| Crystal | Symmetry | Case | Functional | Result |
|---|---|---|---|---|
| chalcopyrite magnesium silicon arsenide | I-42d, tetragonal | vanadium atom occupying a Mg lattice site, 1 in 10 | PBEsol+DMFT | highest long-lived on-site d-electron moment in the paramagnetic (PM) phase 2.965 Bohr magnetons; max. d-shell μ_inst 3.139 Bohr magnetons |
| Cu₂ZnSnSe₄ (CZTSe) | I-42m, tetragonal | Ge atom occupying a Se lattice site, 12.5% Ge | HSE | computed HOMO-LUMO energy gap ΔEHL 0.000 eV |